At the HSE06 level, Zn on the In site in bixbyite In2O3 (charge +1, spin 1, on the In site with 6 O at a mean 2.19 Å, about C2 symmetry, nucleus: In with 6 O at 2.13 to 2.29 Å, 4.79 Å from the atom with the most spin, mean of 2 alike) (remark: a lower, rearranged state exists; the isotropic part lacks core polarization) shows an isotropic hyperfine coupling constant a_iso for ¹¹⁵In of -24.2 MHz and an axial component of the ¹¹⁵In hyperfine tensor, (A∥ − a_iso)/2 of 0.75 MHz.
According to DD-PBE0 on HSE06 geometries, P on the O site in ZnGaInO4 (space group P2/m) (Ga and Zn ordered in rows, charge 0, spin 1/2, on the O site with 2 Ga and 2 Zn at a mean 2.03 Å, about Cs symmetry, nucleus: In with 6 O at 2.13 to 2.24 Å, 3.44 Å from the atom with the most spin) (remark: this charge is never the stable one; the isotropic part lacks core polarization) has an isotropic hyperfine coupling constant a_iso for ¹¹⁵In of -34.4 MHz and an axial component of the ¹¹⁵In hyperfine tensor, (A∥ − a_iso)/2 of -0.07 MHz.
At the DD-PBE0 on HSE06 geometries level, an In vacancy in zinc-blende InP (space group F-43m) (charge -1, spin 1, about C2v symmetry, nucleus: In with 4 P at 2.51 to 2.59 Å, 4.91 Å from the atom with the most spin, mean of 2 alike) (remark: a lower, rearranged state exists; the ground state is unsure; the isotropic part lacks core polarization) shows an isotropic hyperfine coupling constant a_iso for ¹¹⁵In of -12.2 MHz and an axial component of the ¹¹⁵In hyperfine tensor, (A∥ − a_iso)/2 of -0.21 MHz.
According to HSE06, a complex of a substitutional In impurity and the O interstitial in diamond cubic Si (charge 0, spin 1/2, about Cs symmetry, nucleus: In with 4 Si at 2.51 to 2.65 Å, part of the defect, 2.65 Å from the atom with the most spin) (remark: the isotropic part lacks core polarization) has an isotropic hyperfine coupling constant a_iso for ¹¹⁵In of -174 MHz and an axial component of the ¹¹⁵In hyperfine tensor, (A∥ − a_iso)/2 of 95.0 MHz.